Calculated properties

CuAu-I ordered InGaAs2 [P-4m2], Si on In's site next to a vacancy of Ga, In and Ga in alternate (001) planes (the real alloy is mostly random), charge -2, atom: As with 1 Ga at 2.43 Å and 2 In at 2.59 to 2.60 Å, 2.2 Å from the defect | r2SCAN meta-GGA | Bader charge of As (ground state) -0.55 e | change in the Bader charge of As (from the perfect crystal) 0.14 e
N on O's site near the interface of amorphous Al2O3 on β-Ga2O3(-201), 5.9 Å into the β-Ga2O3 from interface 1 | TASK (remark: one site in one model; the same calculation in HSE06 missed its lab check) | transition level above valence band of β-Ga2O3 (+1/0) 0.53 eV | transition level above valence band of β-Ga2O3 (0/-1) 0.97 eV
amorphous oxide with a metal composition of In:Ga:Zn = 5:1:6, O atom (bonded to 1 In and 3 Zn; 3.11 Å from the defect) at interstitial H (charge -1; as a hydroxyl; nearest metals Zn at 2.2 Å, Zn at 2.4 Å, In at 2.5 Å, Zn at 2.7 Å and In at 2.7 Å) | r2SCAN meta-GGA (remark: not checked against measurements; a learned potential made the glass; it may ionize in a larger cell; metals trap two of the electrons, and in HSE06 such forms are almost never as stable as charge +1; without the cell's charged background, about 0.2 eV higher per unit of positive charge; with the core hole its sign may differ) | initial-state O 1s binding-energy shift (relative to its element's mean in the defect-free film) -0.17 eV | initial-state O 1s binding-energy shift (relative to the same atom without the defect) 0.09 eV
wurtzite GaN [P63mc], In on Ga's site next to Li on Ga's site, charge -1, spin 1/2, about Cs symmetry, nucleus: Ga with 4 N at 1.88 to 1.97 Å, 3.85 Å from the atom with the most spin, mean of 2 alike | PBEsol on HSE06 geometries | quadrupole coupling eQVzz/h of ⁶⁹Ga -18.7 MHz | net spin on the atom (in its Voronoi cell) 0.000 electrons
4H-silicon carbide, oxygen–titanium defect pair (O_C–Ti_Si), 4H polytype, charge -1, spin 1/2, on the hexagonal site of C and the quasi-cubic site of Si, about Cs symmetry, nucleus: O with 2 Si at 1.68 Å and 1 Ti at 2.04 Å, part of the defect, 2.04 Å from the atom with the most spin | HSE06 hybrid DFT (remark: the sign means little, as η is near 1) | quadrupole coupling eQVzz/h of ¹⁷O 6.26 MHz | field-gradient asymmetry η 0.96
trigonal Ta2N (ditantalum nitride) [P-31m, no. 162], bromine interstitial (Br_i), under 1 bar of Br2, if no compound forms | r2SCAN+rVV10 on rescaled r2SCAN geometries (remark: not checked against measurements; the lowest interstitial has a host atom off its site, which may take a high barrier to reach; in the undisturbed crystal it would dissolve less, bind to vacancies more strongly and perhaps move faster; the small cell strains the interstitial, raising its energy) | log10 of the solubility in Br atoms per host atom (100 °C) -105.9 | log10 of the solubility in Br atoms per host atom (400 °C) -60.9 | log10 of the solubility in Br atoms per host atom (800 °C) -40.0
sphalerite (zinc sulphide), phosphorus substitutional on sulfur (P_S) | r2SCAN meta-GGA | distance from the P atom to its nearest neighbour, Zn (charge 0) 2.29 Å | displacement of the P atom from the lattice site (charge 0) 0.04 Å
otherwise pristine 2×1-reconstructed silicon (001) surface, band of the Si-Cl stretch of Cl bonded to Si (one mode per cell) at the reacting site before the step Cl* + H* → HCl(g) (at neighbouring atoms of two dimers in one row (Si-Cl and C-H)), 2.4 nm² cell | DFT (PBEsol) (remark: not checked against measurements) | infrared intensity (per cell, field normal to the surface) 29 km/mol
In-Ga-O in the amorphous phase (In:Ga at. ratio 1:2), In atom (with a share of the trapped electrons; neighbours O at 2.11, 2.22, 2.31 and 2.45 Å; nearest metal Ga at 2.69 Å; 3.39 Å from the defect) at interstitial H (charge -1; as a hydroxyl; nearest metals Ga at 2.4 Å, Ga at 2.5 Å, Ga at 2.7 Å, Ga at 2.8 Å and In at 3.2 Å) | r2SCAN meta-GGA (remark: not checked against measurements; a learned potential made the glass; it may ionize in a larger cell; metals trap two of the electrons, and in HSE06 such forms are almost never as stable as charge +1; without the cell's charged background, about 0.2 eV higher per unit of positive charge; with the core hole its sign may differ) | initial-state In 1s binding-energy shift (relative to its element's mean in the defect-free film) -0.11 eV | initial-state In 1s binding-energy shift (relative to the same atom without the defect) -0.35 eV
cleavage of the Co–CH3N(CH3)CH2CHN(CH3)CH3 bond in adsorbed Co(CH3N(CH3)CH2CHN(CH3)CH3)Cl2, yielding CoCl2* + CH3N(CH3)CH2CHN(CH3)CH3*, on Co/Si-terminated CoSi2(110) | RPBE//rev-vdW-DF2 (remark: this method puts whole depositions too far uphill) | reaction energy (each species adsorbed separately) -0.96 eV
hydroxylated monoclinic HfO2(-111) with terminal and bridging OH densities of 2.3 and 2.3 nm⁻² respectively, band of the antisymmetric deformation of CH3 bonded to Al (2 modes per cell) at the reacting site after the step O-H* + AlMe3 → O-AlMe2* + CH4, 1.3 nm² cell | DFT (PBEsol) (remark: not checked against measurements; the product may have lower forms) | infrared intensity (per cell, field normal to the surface) 0.5 km/mol
rutile (titanium dioxide), gallium–hydrogen defect pair (Ga_Ti–H_i), charge -1, spin 1/2, about C1 symmetry, nucleus: Ti with 6 O at 1.86 to 2.05 Å, 2.88 Å from the atom with the most spin | DD-PBE0 on HSE06 geometries (remark: hardly checked against measurements for such a metal; the orbital term is left out, and may be large) | axial ⁴⁷Ti hyperfine coupling b (A∥ = a + 2b) -1.42 MHz